Si2GeSb4 (P21/m) by r2SCAN → density of electronic states g(E) within roughly 0.4 eV on either side of the Fermi level 0.335 states/eV per atom
LaThRu6B4 (P6/mmm), (10-10) in-plane biaxial strain of -2% by r2SCAN → lattice constant c 5.987 Å, crystal density 10.69 g/cm3, avg. NN distance r_NN 2.321 Å, minimum first-shell distance around Ru 2.184 Å, d_max from Ru to its first coordination shell 2.198 Å, strain perpendicular to the (10-10) plane 1.729 %